At the r2SCAN+rVV10 level, OH-terminated amorphous InGaZnO4 (restructured, HF uptake of 5.2 molecules nm⁻²) (1.16 nm² cell) (remark: a rebuilt layer, which a real surface needn't reach; one patch of a glass that a learned potential made) shows a mean net atomic charge (Bader) before modification, surface Ga that gains 1 added F neighbors of 1.93 e, a mean QTAIM (Bader) atomic charge of surface Ga in the modified surface, 1 added F attached of 1.99 e, an initial mean bond distance to back-bonded O neighbours, intact bonds, for surface Ga that takes up 1 added F of 1.845 Å and a mean bond distance from surface Ga carrying 1 added F to its back-bonded O neighbours, intact bonds, after modification of 1.860 Å. According to r2SCAN+rVV10, the reaction O-H* + HfCpCl3 → O-Hf(C5H5)Cl2* + HCl (HfCpCl3 = trichloro(cyclopentadienyl)hafnium) on methylated a-SiO2 slab modeling SiOCH, bearing 2.8 Si-CH3 groups and 1.4 OH groups per nm² (1.45 nm² cell) (remark: one patch of a glass that a learned potential made; the slab may have a lower form) has a H–Cl separation at the saddle point for the bond that forms of 1.44 Å, a Hf–O separation at the saddle point for the bond that forms of 2.05 Å, a dTS(O–H) of the bond cleaved in the reaction of 1.34 Å, a dTS(Hf–Cl) of the bond cleaved in the reaction of 2.95 Å, a lower bound on the imaginary frequency of the transition state of 282 cm⁻¹ and a zero-point energy correction to the transition-state energy relative to the separated reactants of -0.10 eV.